Task: estimate the r2SCAN+rVV10 result for the etch step (*N)Si(OH)3 + H2O(g) + H2O(g) → *NH + H2O(g) + Si(OH)4(g) (H2O breaking the last Si-N back bond, with a second H2O as the proton's relay; once the site has reacted with 2 H2O) on amorphous Si3N4 with 4.3 NH2 and 4.3 NH per nm² (at the Si that starts bonded to O at 1.62, O at 1.64, O at 1.64 and N at 1.75 Å, whose 1.75 Å bond breaks, 1.16 nm² cell) (remark: not checked against measurements; one patch of a glass that a learned potential made; one site of one small amorphous model; the surface is metastable, as it has a lower form).
Answer: energy of co-adsorption of both molecules prior to reaction (exothermic negative) -1.33 eV

Q: What does rev-vdW-DF2//r2SCAN+rVV10 give for the etch step *GeF2 + *O + HF(g) + H2O(g) → *GeF2-F + *O-H + H2O(g) (HF splitting its H-F bond over GeF2 and O, with H2O as the proton's relay) on fluorinated r-GeO2(110) with 5.6 terminal F and 5.6 μ-F per nm² (one Ge whose initial neighbour distances are O 1.84, O 1.84, O 1.86, O 1.86, F 1.92, F 1.92 Å, in a 1.07 nm² cell) (remark: not checked against measurements; sensitive to the slab's thickness)?
A: The energy of co-adsorption of both molecules prior to reaction (exothermic negative) is -0.81 eV.

Task: estimate the r2SCAN+rVV10 result for the etch step (*O)2SiF2 + HF(g) + HF(g) → (*O)SiF3 + *OH + HF(g) (HF breaking the Si-O back bond, with a second HF as the proton's relay; once the site has reacted with 1 HF) on α-cristobalite SiO2(101) surface with 4.9 NH2 groups per nm² (1.63 nm² supercell) (remark: not checked against measurements; the surface is metastable, as it has a lower form).
Answer: energy of co-adsorption of both molecules prior to reaction (exothermic negative) -1.41 eV, reaction energy ΔE_r (free reactants → free products) -0.33 eV, ΔE_rxn (separated reactants → separated products, best site found) -0.50 eV and E(adsorbed products) − E(separated reactants) -0.88 eV

Q: What does HSE06-D3(BJ)//r2SCAN+rVV10 give for the etch step *TiF2 + *O + HF(g) + H2O(g) → *TiF2-F + *O-H + H2O(g), where F is shared with Ti (HF splitting its H-F bond over TiF2 and O, with H2O as the proton's relay) on fluorinated anatase TiO2(101), with 5.2 terminal F and 5.2 bridging F per nm² (surface unit cell of 1.16 nm²) (remark: not checked against measurements)?
A: The E_ads of both molecules together before reaction (negative if bound) is -0.67 eV and the reaction energy ΔE = E(separated products) − E(separated reactants) is 0.75 eV.

Q: What does RPBE//r2SCAN+rVV10 give for the etch step *Zn + *SH + HF(g) + H2O(g) → *Zn-F + H2O(g) + H2S(g) (HF turning SH into H2S, with H2O as the proton's relay) on zinc-blende ZnS(110), with one H2S for each top Zn, a third of them split into SH and H (1.22 nm² cell) (remark: not checked against measurements; the reference surface relaxed to a lower form)?
A: The E_ads of both molecules together before reaction (negative if bound) is -0.51 eV and the overall reaction energy at the most favorable site found, separated reactants to separated products is -0.08 eV.

Task: estimate the RPBE//r2SCAN+rVV10 result for the etch step (*NH)(*O)Si(OH)2 + H2O(g) + H2O(g) → (*NH)Si(OH)3 + *OH + H2O(g) (H2O breaking the Si-O back bond, with a second H2O as the proton's relay; once the site has reacted with 1 H2O) on a-Si2N2O slab carrying 1.7 NH2, 3.4 OH and 3.4 NH per nm² of surface (Si site with initial Si-O bond lengths of 1.62, 1.63 and 1.66 Å and Si-N of 1.71 Å, cleavage of the 1.66 Å bond, 1.18 nm² surface cell) (remark: not checked against measurements; one patch of a glass that a learned potential made; one site of one small amorphous model; the surface is metastable, as it has a lower form).
Answer: energy of co-adsorption of both molecules prior to reaction (exothermic negative) -0.71 eV and ΔE_rxn (separated reactants → separated products, best site found) -0.25 eV

Task: estimate the r2SCAN+rVV10 result for the etch step (*Si)(*SiH)2SiH + H2O(g) + NH3(g) → (*Si)(*SiH)2Si(OH) + H2(g) + NH3(g) (H2O replacing H, with NH3 as the proton's relay) on Si(110) with a monolayer of H (one on each outermost Si atom) (1.25 nm² supercell) (remark: not checked against measurements).
Answer: energy of co-adsorption of both molecules prior to reaction (exothermic negative) -0.60 eV, reaction energy ΔE_r (free reactants → free products) -0.62 eV, E(adsorbed products) − E(separated reactants) -0.70 eV and E_des (both gaseous products together) 0.08 eV

Q: What does HSE06-D3(BJ)//r2SCAN+rVV10 give for the reaction N-GaMe2* + NH3 + NH3 → N-GaMe(NH2)* + CH4 + NH3 (co-reactant's ligand exchange; following N-H* + GaMe3 → N-GaMe2* + CH4; the grafted Ga is bonded to one N and one NH2 of the surface) on GaN(10-10), with one NH2 on each top Ga and one H on each top N (0.99 nm² cell) (remark: not checked against measurements)?
A: The co-adsorption energy, both molecules, before reaction (negative = bound) is -0.95 eV, the reaction energy after byproduct desorption, relative to the separated reactants is 0.00 eV, the overall reaction energy at the most favourable site found (isolated reactants → isolated products) is -0.74 eV, the ΔE_rxn from separated reactants to products still adsorbed on the surface is -0.72 eV and the E_des, both gas-phase products is 0.72 eV.